Simulation summary

ωB97X-D3(BJ) predicts that the reactant complex (RC) of the protolysis B(CH3)3(g) + CH3CH2OH(g) → B(CH3)2(OCH2CH3)(g) + CH4(g) (multiplicity = 1) has a H-C bond distance (bond that forms during the reaction) of 2.58 Å and a Mayer bond order of the H–C bond formed in the reaction of 0.00. PBEsol ΔSCF on r2SCAN+rVV10 geometries predicts that a C atom (bonded to 3 H and Si; one of 3 alike) of intact adsorbed SiMe3(NMe2) on bare, unpassivated (110) InP (at a coverage of 0.68/nm²) (remark: its lab check passed, but had no case like this) has a BE(C 1s) relative to E_vac of the surface prior to adsorption (single-line experimental calibration) of 289.49 eV. RPBE predicts that Ni_4 on θ-TaN(0001) terminated by 1 ML NH at the next N sites (putative global minimum, unreacted with the surface) (remark: the same calculation in r2SCAN+rVV10 missed its lab check; rests on an intact structure that is metastable against reacting with the surface; an idealized termination) has a binding energy of one atom to the rest of the adsorbed cluster, relative to an isolated adatom (positive if bound) of 0.05 eV. r2SCAN+rVV10 gives one N2 molecule in borophosphosilicate glass with three B and two P to 14 Si (modelled as Si28B6P4O75) (at one cell's bottleneck, in a ring of 5 Si, 3 B, 2 P and 10 O atoms, centred 1.99 Å from the nearest atom of the undisturbed glass, closest contact N to B 2.56 Å) (remark: the glass is a bond-switching model) a hop length d over the migration barrier of 4.4 Å, a maximum net displacement of a glass atom in the jump over the barrier of 0.9 Å, a barrier height of that single hop above the higher of its two minima, at coarser numerical settings of 0.35 eV and a single-hop migration barrier from the deeper site (coarser settings) of 0.62 eV. ωB97M-V/SMD//B3LYP-D4 predicts that TS1 for Si-O cleavage of Si(OSiH3)F2-OSiH3 (SiO2 cluster model) by aqueous F⁻ (no further explicit waters, etchant at 1 mol/L, associative path; at this point: Si-F forms) has a Wiberg index of the scissile Si–O bond to the leaving group of 0.76, an IAO charge on the central Si atom of 2.06 e, a charge of the departing O atom in the intrinsic atomic orbital basis of -1.01 e and a WBI of the forming Si–F bond of 0.09. RPBE on rescaled r2SCAN geometries predicts that a freestanding (10-10) thin film (t = 1.62 nm) of Nb1 Si2 (P6_222) (23-atomic-layer slab with two Si-terminated surfaces, each cleaved 0.66 Å above the underlying Si layer) (remark: this method missed its lab check on elements' work functions) has a work function of 4.29 eV. DD-PBE0 predicts that a substitutional fluorine impurity (F_O) in an amorphous oxide of Ga and Zn in the atomic ratio 5:1 (remark: a learned potential made the glass; not checked against measurements) has a standard deviation over sites of the Fermi level, counted upwards from the conduction band minimum, at which the ion takes two electrons and parts into a neutral O vacancy and a distant ion (charge +1) of 0.31 eV. r2SCAN ΔSCF gives the O atom (of those within 4 Å) whose 1s level changes most at an O vacancy (charge 0) in amorphous In-Ga oxide (In:Ga = 1:2) (remark: not checked against measurements; a learned potential made the glass; some sites may ionize in a larger cell; some sites include a lasting rearrangement of the glass) a chemical shift of the O 1s binding energy with respect to its average in the defect-free film, averaged over the 3 O atoms bound to 2 In and 2 Ga of -0.01 eV and a chemical shift of the O 1s binding energy with respect to its average in the defect-free film, averaged over the 14 O atoms bound to 1 In and 2 Ga of 0.04 eV. HSE06 hybrid DFT gives a substitutional nitrogen impurity (N_O) in an amorphous oxide of Ga and Zn in the atomic ratio 1:5 (at the oxygen site with four zinc nearest neighbours at 1.85, 1.94, 2.02 and 2.44 Å prior to defect formation) (remark: a learned potential made the glass; not checked against measurements, and a related check on crystals missed; the RPA puts such levels lower in energy; one site in one model; includes a lasting rearrangement of the glass) a (+1/−1) CTL below the CBM of 0.80 eV. RPBE gives germanium at the [1-10] tilt Σ3 (112) symmetric coincidence-site-lattice grain boundary in BCC W (solute concentration at the boundary of 1 atom/0.74 nm²) (remark: only its sign in r2SCAN was checked against measurements) a Rice-Wang change in work of separation per solute atom, solute at its most stable site on either fracture surface (negative if embrittling) of -2.22 eV. r2SCAN+rVV10 gives the reaction AsH2C(CH3)3(g) → AsHC(CH3)3* + H* (dissociative adsorption; AsHC(CH3)3 goes to the Ga atom and H to the P atom) at two bonded surface atoms (bare Ga and bare P) on clean GaP(110) (1.25 nm² cell) (remark: not checked against measurements) an initial-state adsorption energy ΔE_ads (negative if energetically favourable) of -1.08 eV and an E(product) − E(separated reactants) of -1.13 eV. B3LYP-D4/C-PCM predicts that the fourth transition state in the aqueous cleavage of the Si-O bond of Si(NH2)(OH)2-OSiH3 (a cluster model of silicon oxynitride) by two HF (3 further explicit waters, etchant at 1 mol/L, its parts already together, associative path; at this point: Si-O breaks) has a length of the Si–O bond to the leaving group of 2.488 Å and a magnitude of the imaginary vibrational frequency of 82 cm-1. r2SCAN on r2SCAN+rVV10 geometries predicts that a surface Zn atom (bonded to 4 O; 1.3 Å below the adsorbate-free surface's top heavy atom; one of 3 alike) beside intact adsorbed Hf(NMe2)4 on hydroxylated wurtzite ZnO(0001), with 5.6 bridging OH per nm² (coverage 0.92 per nm²) (remark: the slab has an unscreened polarization field; a bond of the surface opens; less sure, as electrons probably drifted into a level that the hole pulls down) has a Bader atomic charge q(Zn) in the core-hole final state, hole charge counted of 1.86 e. RPBE ΔSCF on r2SCAN+rVV10 geometries gives a C atom (in C5H4; bonded to 2 C, and to 2 Mo of the surface) of the adsorbed product of the step C5H5* → C5H4* + H* (earlier: Cp is adsorbed alone) on pristine molybdenum (110) substrate (at a coverage of 0.89/nm²) (remark: not checked against measurements; the product may have lower forms) a core-level C 1s binding-energy shift (relative to C bonded to H and 2 C in gaseous CpH, C-C 1.35 to 1.46 Å, after adding the adsorbate-free surface's work function) of -1.90 eV. r2SCAN+rVV10 gives a top Mn atom (originally bonded to 5 Cl) carrying 2 I (the surface has 2 Cl fewer) on (10-14)-oriented MnCl2 surface (surface unit cell of 1.58 nm²) a Bader charge of the Mn atom of 1.30 e, a net Bader charge of all ligands of -1.11 e, an outward shift of the Mn atom of 0.12 Å, a shortest surface bond of the Mn atom of 2.43 Å and a number of bonds still linking the Mn atom to the surface of 3. r2SCAN meta-GGA gives phosphorus diffusing interstitially in c-BAs (path: the lowest for long-range travel, charge +1) (remark: a rival form or path lies close; not checked against measurements) a lowest principal value of the elastic dipole difference, saddle point minus orientation-averaged ground state (positive = expansive) of -15.1 eV, a middle principal value of the elastic dipole difference between the transition state and the orientational average of the ground state, positive for expansion of -7.8 eV and a maximum eigenvalue of the elastic dipole difference P_saddle − ⟨Pgs⟩, with ⟨ ⟩ the average over orientations (positive = expansive) of 9.3 eV.